DFT results

Compound	Space group	Theory	MLIP-relaxed energy of the most stable alternative polymorph from a structure search relative to the MLIP-relaxed crystal [meV per atom]
Nb3N4	No. 221	a learned potential	-68
BaScGe2	No. 63	a learned potential	-54